Calculated properties

Within DFT (PBEsol), polar orthorhombic (Pca21) Hf0.5Zr0.5O2 with Sc on 3.12% of the cation sites and P on 3.12% of the cation sites (stress-free, one quasi-random Hf15Zr15ScPO64 cell, uniform polarization reversal with the polar and spacer layers swapping roles) (remark: the same calculation in r2SCAN+rVV10 missed its lab check; real films switch at far lower fields) is found to have an intrinsic coercive field from the path's steepest slope (forward) of 19.4 MV/cm and an intrinsic coercive field from the path's steepest slope (backward) of 19.0 MV/cm. 4H-SiC(11-20) with 7.5 HBr nm⁻² adsorbed on the initially clean surface (cell area 1.07 nm²) was studied in r2SCAN+rVV10, where its number of broken back bonds in the cell equals 0.